Calculated properties

Within SevenNet-0+D3(BJ) (machine-learned potential), TiSiO4 (Pnc2) is found to have a formation energy per atom of -2.9 eV atom⁻¹.
F6SnSr (P312) was studied in MS2, where its calculated direct band gap equals 6.278 eV.
Within DFT-PBEsol, CoGaMoRh5 (Pmmm) is found to have a volume of 13 Å³ per atom.
Within mBJ, half-Heusler TiIrAs (F-43m) (+1% biaxial strain in the (001) plane) is found to have a calculated direct band gap of 1.183 eV.